{"formula": "YPd₆Ge₄", "sg": "P6̄m2, hexagonal", "xc": "r²SCAN", "Ge 4p orbital occupancy per atom": 2.8, "centroid of the occupied Ge 4p PDOS (E_F = 0) [eV]": -4.05}